First-principles data

| Formula | Symmetry | Theory | Result |
|---|---|---|---|
| KBaUO4 | I4mm | r2SCAN+U | electrons per atom (filled shells, K 3p) 6.0; band centre from the valence band top (filled shells, K 3p) -13.55 eV; electrons per atom (filled shells, Ba 5p) 5.9; band centre from the valence band top (filled shells, Ba 5p) -12.35 eV; electrons per atom (filled shells, U 6d) 1.6; band centre from the valence band top (filled shells, U 6d) -3.95 eV |
| triclinic NpMoO4(OH)2 | P-1 | r2SCAN+U | electrons per atom (filled shells, Np 6d) 1.5; band centre from the valence band top (filled shells, Np 6d) -4.04 eV; electrons per atom (filled shells, Np 5f) 3.6; band centre from the valence band top (filled shells, Np 5f) -1.47 eV; electrons per atom (filled shells, Mo 4d) 3.5; band centre from the valence band top (filled shells, Mo 4d) -4.06 eV |
| rhombohedral Mn | R3c | DFT (r2SCAN) | electrons per atom (filled shells, Mn 3d) 5.6; band centre from the Fermi level (filled shells, Mn 3d) -3.24 eV |
| Ba7Au2In2 | Cmmm | DFT (r2SCAN) | electrons per atom (filled shells, In 5p) 3.0; band centre from the Fermi level (filled shells, In 5p) -1.07 eV |